With r²SCAN, we obtain for Sr$_5$MgS$_6$ in C2/m a lowest Γ-point phonon frequency excluding acoustic modes (imaginary reported as negative) of 88.56 cm⁻¹.
Calculations on C3IN in P21/m (at 6 GPa) with rVV10 yield a lowest Γ-point phonon frequency excluding acoustic modes (imaginary reported as negative) of 63.46 cm⁻¹.
Calculations on MgNb$_2$O$_6$ in C2/m with HSE06 yield a lowest Γ-point phonon frequency excluding acoustic modes (imaginary reported as negative) of -113.4 cm⁻¹.
With EAM (force field), we obtain for C16 Zr2Ni in I4/mcm (+2.25% uniaxial strain along [110]) a lowest Γ-point phonon frequency excluding acoustic modes (imaginary reported as negative) of 97.89 cm⁻¹.
Calculations on VSn$_2$S$_2$Se$_4$ in P3m1 with r2SCAN+rVV10 yield a lowest Γ-point phonon frequency excluding acoustic modes (imaginary reported as negative) of -147.3 cm⁻¹.
With PBEsol, we obtain for Ta$_2$Nb$_2$CN in Pm a lowest Γ-point phonon frequency excluding acoustic modes (imaginary reported as negative) of 133.5 cm⁻¹, a dimensionless electron–phonon coupling λ$_{el}$-ph of 0.406 and an electronic mean free path at room temperature of 7.235 nm.
With rev-vdW-DF2, we obtain for h-BN in P6$_3$/mmc ([0001], [1$\bar{1}$00] shear strain component = +4.5%) (remark: doubtful: the differences between the cells may be largely numerical noise or rounding) a lowest Γ-point phonon frequency excluding acoustic modes (imaginary reported as negative) of 82.38 cm⁻¹.
With PBEsol, we obtain for Al6GaP4As3 in R3m a lowest Γ-point phonon frequency excluding acoustic modes (imaginary reported as negative) of 42.71 cm⁻¹.
Calculations on zinc-blende ZnSe in F$\bar{4}$3m (+3% strain along the [001] axis, no transverse cell relaxation) with r2SCAN+D3(BJ)-ATM yield a lowest Γ-point phonon frequency excluding acoustic modes (imaginary reported as negative) of 197.4 cm⁻¹, an average high-frequency dielectric constant of 6.439 and a mean long-wavelength refractive index of 2.537. Experiment gives unstrained ZnSe (F-43m) an electronic permittivity of 5.7 and a refractive index of 2.4 (at 2500 nm).
Calculations on K2PbSnSb2 in P3m1 with PBEsol yield a lowest Γ-point phonon frequency excluding acoustic modes (imaginary reported as negative) of 29.31 cm⁻¹.
Calculations on Sb$_2$S$_2$Te in R$\bar{3}$m with rev-vdW-DF2 yield a lowest Γ-point phonon frequency excluding acoustic modes (imaginary reported as negative) of 51.15 cm⁻¹.
With r²SCAN, we obtain for Sr$_2$Ta$_2$O$_7$ in Cmcm (at 15 GPa) a lowest Γ-point phonon frequency excluding acoustic modes (imaginary reported as negative) of -106.2 cm⁻¹, an average high-frequency dielectric constant of 4.257 and a mean long-wavelength refractive index of 2.063.
With r²SCAN, we obtain for ordered Si$_{0.125}$Ge$_{0.875}$ in P$\bar{4}$m2 a lowest Γ-point phonon frequency excluding acoustic modes (imaginary reported as negative) of 74.93 cm⁻¹.
Calculations on MgZrAg in P4/nmm with EAM (force field) (remark: doubtful: it relaxed to a cell whose proportions differ from the given one's by over 8%) yield a lowest Γ-point phonon frequency excluding acoustic modes (imaginary reported as negative) of 81.22 cm⁻¹.
With r²SCAN, we obtain for Ru$_3$Zn$_2$Si in Cmmm a lowest Γ-point phonon frequency excluding acoustic modes (imaginary reported as negative) of 64.74 cm⁻¹.
With rVV10+SOC, we obtain for Zr$_3$S$_2$Se$_4$ in P$\bar{3}$m1 ((0001)-plane biaxial strain: +2%, cell clamped out of plane) a lowest Γ-point phonon frequency excluding acoustic modes (imaginary reported as negative) of 19.35 cm⁻¹.
With r²SCAN, we obtain for PdAuZn in I4mm ((001) biaxial strain, ε = +2.25%) a lowest Γ-point phonon frequency excluding acoustic modes (imaginary reported as negative) of 96.76 cm⁻¹.
Calculations on ordered KTa$_{0.5}$Nb$_{0.5}$O$_3$ in Imm2 ((010) biaxial strain, ε = +2%) with r²SCAN yield a lowest Γ-point phonon frequency excluding acoustic modes (imaginary reported as negative) of 142.0 cm⁻¹, an average high-frequency dielectric constant of 4.574 and a mean long-wavelength refractive index of 2.139. In the lab, KTa0.5Nb0.5O3 (alloy) shows a refractive index of 2.275 (film, at 488 nm).
Calculations on NaHS in P21/m with r²SCAN yield a lowest Γ-point phonon frequency excluding acoustic modes (imaginary reported as negative) of 83.92 cm⁻¹, an average high-frequency dielectric constant of 3.115 and a mean long-wavelength refractive index of 1.765.
With r2SCAN+D3(BJ), we obtain for InGa3Te2Se2 in R3m (-1% biaxial strain in the (0001) plane) a lowest Γ-point phonon frequency excluding acoustic modes (imaginary reported as negative) of 17.64 cm⁻¹.
Calculations on Zr3TiO in Pm-3m with PET-OMat-S (machine-learned potential) yield a lowest Γ-point phonon frequency excluding acoustic modes (imaginary reported as negative) of 145.4 cm⁻¹.
With MACE-MPA-0 (machine-learned potential), we obtain for KYRuH$_6$ in F$\bar{4}$3m a lowest Γ-point phonon frequency excluding acoustic modes (imaginary reported as negative) of 121.6 cm⁻¹.
Calculations on HfNbMo$_2$ in P4/mmm with PBEsol yield a lowest Γ-point phonon frequency excluding acoustic modes (imaginary reported as negative) of 106.2 cm⁻¹, a phonon-limited in-plane resistivity ρ$_{ab}$ at room temperature of 11.91 μΩ cm, a c-axis ρ$_e$-ph at room temperature of 12.05 μΩ cm, a dimensionless electron–phonon coupling λ$_{el}$-ph of 0.619 and an electronic mean free path at room temperature of 5.634 nm.
Calculations on InSiTe3 in P-31m (+1.6% biaxial strain in the (0001) plane) with r2SCAN+D3(BJ) yield a lowest Γ-point phonon frequency excluding acoustic modes (imaginary reported as negative) of 36.65 cm⁻¹.